DFT results

## HfSn2 (P6222), -1.2% biaxial strain in the (0001) plane
PBEsol results
remark: doubtful
strain-induced change in total energy: 5.062 meV/atom